DFT results

triclinic PbCd₃Se₂S₂ in No. 1, Cm configuration, 54% heteroatomic pairs
functional: DFT (PBEsol)
ΔE relative to the Cm ordered structure (64% unlike pairs): 19.24 meV per atom